Q: What does PBE0-D3(BJ)//ωB97X-D3(BJ) give for the gas-phase conversion of GeCl₄ to GeCl₃SiCl₃ via silylation by SiHCl₃ with release of HCl (remark: not checked against measurements)?
A: The reaction enthalpy ΔH_r (298 K) is 38.0 kJ/mol.